GeRh4Zn5 (space group #12) by DFT (r2SCAN) → DOS at the Fermi level 0.27 per eV per atom